First-principles data

Within r²SCAN with HSE06 band edges, a substitutional K impurity at the Ba site in ZrPtBa₂O₆ in Fm3̄m, no. 225 (in the growth that favours it most) (remark: further charges may be stable) is found to have a formation energy (E_F = E_g/2) of -0.14 eV. Within DFT-r2SCAN, GaNi₁₅Co₄ in P4/mmm, no. 123 is found to have a main component V_zz of the EFG tensor at Ga of -0.09 ×10²¹ V/m², an EFG asymmetry (Ga) of 0.00, a magnitude of the Ga quadrupole coupling constant of 0.372 MHz and a highest zero-field quadrupole resonance frequency of the Ga nuclei of 0.186 MHz. AlLa₄ in C2/m, no. 12 was studied in DFT-r2SCAN, where its EFG asymmetry (Al) equals 0.12. InScZnF₆ in P312, no. 149 was studied in DFT-r2SCAN, where its Zn root mean square displacement (1D RMSD) at 298 K equals 0.139 Å, its Sc root mean square displacement (1D RMSD) at 298 K equals 0.132 Å, its In root mean square displacement (1D RMSD) at 298 K equals 0.196 Å and its F root mean square displacement (1D RMSD) at 298 K equals 0.170 Å. Within r²SCAN+rVV10 shifted to the HSE06 gap, rhenium trichloride (ReCl₃) in R3̄m, no. 166 is found to have a direct-transition absorption coefficient α(589 nm) of 22 per μm. Within DFT-r2SCAN, WO₅Te in Cc, no. 9 is found to have an effective mass of the hole polaron of 2.6 m_e. 197Au Mössbauer spectroscopy of CrAuTe₂ in R3̄m, no. 166 was studied in r²SCAN+rVV10, where its gold quadrupole splitting Δ equals -4.51 mm/s, its main component V_zz of the EFG tensor at Au equals -42.5 ×10²¹ V/m² and its EFG asymmetry (Au) equals 0.00. Ag₃SbS₄ in I4̄2m, no. 121 was studied in GW (G₀W₀@r²SCAN), where its computed direct band gap equals 1.26 eV, its computed E_g (with SOC) equals 1.22 eV and its computed direct band gap with SOC equals 1.22 eV. Within r²SCAN + spin-orbit coupling, RhFe₄ in I4/m, no. 87 is found to have an orbital magnetic moment of iron with spins along c of 0.057 μB, an orbital magnetic moment of rhodium with spins along c of 0.060 μB, an iron orbital moment m_orb for S ∥ a of 0.055 μB and a rhodium orbital moment m_orb for S ∥ a of 0.057 μB. PbPd₂Y₂ in P4/mbm, no. 127 was studied in DFT-r2SCAN, where its ħω of the lowest plasmon equals 9.61 eV and its width of the hyperbolic region equals 0.00 eV. Within DFT-HSE06, a substitutional Cr impurity at the Al site in zirconium-aluminum-oxygen glass (18.2 at.% Zr, 18.2 at.% Al and 63.6 at.% O) (remark: this method missed its lab check; a learned potential made the glass; only 3 of 6 sites gave a value; often inside a band) is found to have a trap level σ over sites (vertical transition +1 → +2, energies from E_v) of 0.13 eV. monolayer BiOBr on TiN(110) was studied in r²SCAN+rVV10 with HSE06 band edges (remark: the sheet didn't stay whole; this method failed a lab check: a barrier's change between two contacts, against spectra), where its barrier height Φ_Bn equals -0.822 eV. Within r²SCAN with HSE06 band edges, O on N's site in In3AlN4 in Cm (site 2a at 0.43 0 0.1, in equilibrium with the phases into which the crystal would decompose) (remark: further charges may be stable) is found to have a defect formation energy of the 0 charge state for E_F at the valence band edge of 0.21 eV. AuFe₂RbBr₈ in P1̄, no. 2 was studied in r²SCAN+U+rVV10 shifted to the HSE06 gap, where its refractive index at 589 nm at 36° to the c axis equals 2.18, its refractive index for 589 nm light polarised at an angle of 27° to the b-axis equals 2.19 and its refractive index at 589 nm for light polarized at 14° to a equals 2.35. Within HSE06 + spin-orbit coupling, BiCoTi in F4̄3m, no. 216 is found to have a thermopower S (undoped, T = 600 K) of 77 μV K⁻¹ and a thermopower S (undoped, T = 900 K) of 30 μV K⁻¹. Within DFT-r2SCAN, IrPdAg₂F₈ in P1̄, no. 2 is found to have an absolute value of the spin moment μ_S at the Ir site (SOC included) of 0.23 μB.